We ran PBEsol on the band of the Hf-O stretch of OH bonded to Hf (one mode per cell) at the reacting site before the step Hf-O-H* + SiH3(NiPr2) → Hf-O-SiH3* + HNiPr2 (earlier: HfCl4 binds at O-H and loses Cl as HCl, then H2O replaces the grafted group's Cl with OH, releasing HCl (three times)) on α-cristobalite SiO2(101) with a single-silanol density of 4.9 nm⁻² (supercell cross-section 1.6 nm²) (remark: such values missed their lab check in r2SCAN+rVV10; less sure, as it couples to atoms that were held) and found that its harmonic wavenumber is 700 cm-1. We ran r²SCAN+rVV10 on the band of the twist of SiH2 bonded to C and Ge (mixed with the rock of CH3 bonded to Si; one mode per cell) at the reacting site after the step SiH3CH3(g) → SiH2CH3* + H* (at neighbouring atoms of two dimers in one row (bare Ge and bare Ge)) on pristine Si(001)(2×1) (supercell cross-section 2.4 nm²) (remark: the product may have lower forms) and found that its harmonic wavenumber is 603 cm-1 and its harmonic wavenumber with D in place of H is 432 cm-1.